First-principles data

## AlSb [Cmcm], neutral Sb-on-Al antisite, 32-atom cell
LDA results
density of states within about 0.4 eV of the Fermi level: 0.388 states/eV per atom

## ordered Ta0.5Nb0.5C [P-6m2, hexagonal]
r²SCAN results
density of states within about 0.4 eV of the Fermi level: 0.715 states/eV per atom

## Ge1 Si3 Ta1 W1 [Amm2, orthorhombic], Zn at the Si position (ZnSi) (next to 5 Si, 2 Ta and 3 W), 1 in every 18 substituted
PBEsol results
density of states within about 0.4 eV of the Fermi level: 0.287 states/eV per atom

## Hf6 Ni1 Sb2 [P31m, trigonal], Ge at the Sb position (GeSb), 1 in every 6 substituted
r²SCAN results
density of states within about 0.4 eV of the Fermi level: 0.582 states/eV per atom

## Al2 Co1 Ni1 [Fm-3m, cubic]
optB86b-vdW results
density of states within about 0.4 eV of the Fermi level: 0.595 states/eV per atom
spin polarisation near the Fermi level: -8.03 %
largest spin moment on one atom: 0.454 μB

## B3 C3 Ca1 [R3m, rhombohedral]
PBEsol results
density of states within about 0.4 eV of the Fermi level: 0.295 states/eV per atom

## In3Al3N4P2 [P3m1], neutral In-on-Al antisite (next to 3 N and 1 P), 36-atom cell
PBE results
density of states within about 0.4 eV of the Fermi level: 0.098 states/eV per atom

## Mg5 Pb1 [P-62m, hexagonal], Sn at the Mg position (SnMg) (next to 10 Mg and 2 Pb), 1 in every 30 substituted
PBEsol results
density of states within about 0.4 eV of the Fermi level: 0.426 states/eV per atom